* Ge(111), with one Cl on each top Ge atom, removal of one surface atom as GeCl(g), 1.25 nm² cell: r²SCAN+rVV10 (remark: not checked against measurements; an upper bound) ΔE_removal at the most favorable site found, with any ligands drawn from the surface 4.72 eV